Compound, Symmetry, Case, Functional, Remark, ΔEf [eV]
MgTiNb2O8, C2, "neutral O vacancy (site 4 of 4), 24-atom cell, from the pure elements", AM05, doubtful: it includes the strain energy of another functional's geometry, 4.85
Ca2Ni4AlSi3, P-4m2, "neutral Si-on-Ni antisite (site 1 of 3), 30-atom cell, from the pure elements", HSE06, doubtful: it includes the strain energy of another functional's geometry, 0.33
Ba2Au3InGa4, P-4m2, "neutral gallium-on-gold antisite (GaAu) (5-fold site), 30-atom supercell, referenced to the pure elements", r2SCAN, -, 0.33
Sr8PtBi5, I-4, "neutral interstitial strontium (Sr_i), 28-atom supercell, referenced to the pure elements", r2SCAN, -, -0.24